DFT results

Task: estimate the MACE-MPA-0 (machine-learned potential) result for tetragonal FeRuSc2O6 in P4/mmm, no. 123.
Answer: cell volume per atom 11.6 Å³ per atom

Task: estimate the r²SCAN result for monoclinic CuNiLa2 in P2_1/m, no. 11.
Answer: minimum pair distance r_min around Ni sites 2.664 Å